Calculated properties

Si0.5Ge0.5(100)-(2×1), with one H on each dimer atom, then modified (added O: 19.6 per nm²), recoil ejection of OH from the surface, kick along the outward normal to the group OH as a whole, which has 1 O-Si bond to the surface and whose O lies 1.43 Å below the highest atom, 1.22 nm² cell at 0 K, one trajectory after a recoil of 7.25 eV; r²SCAN molecular dynamics; kinetic energy of the OH centre-of-mass motion normal to the surface after 6.19 fs 5.49 eV; kinetic energy of the OH centre-of-mass motion normal to the surface after 13.62 fs 3.23 eV; kinetic energy of the OH centre-of-mass motion normal to the surface after 22.49 fs 1.74 eV; kinetic energy of the OH centre-of-mass motion normal to the surface after 35.99 fs 1.00 eV; kinetic energy of the OH centre-of-mass motion normal to the surface after 51.88 fs 0.63 eV; kinetic energy of the OH centre-of-mass motion normal to the surface after 72.88 fs 0.46 eV
(110) surface of GaAs with one OH bonded to each surface Ga and one H bonded to each surface As, recoil ejection of OH from the surface, single 4.743 eV recoil event, entire OH fragment knocked perpendicularly away from the surface, initially held by 1 O–Ga bond with its O atom 0.49 Å lower than the highest atom, lateral cell area 1.35 nm², 0 K; r²SCAN molecular dynamics; kinetic energy of the OH centre-of-mass motion normal to the surface after 7.62 fs 3.70 eV; kinetic energy of the OH centre-of-mass motion normal to the surface after 16.37 fs 2.34 eV; kinetic energy of the OH centre-of-mass motion normal to the surface after 26.87 fs 1.35 eV; kinetic energy of the OH centre-of-mass motion normal to the surface after 41.87 fs 0.83 eV; kinetic energy of the OH centre-of-mass motion normal to the surface after 59.87 fs 0.54 eV; kinetic energy of the OH centre-of-mass motion normal to the surface after 80.87 fs 0.39 eV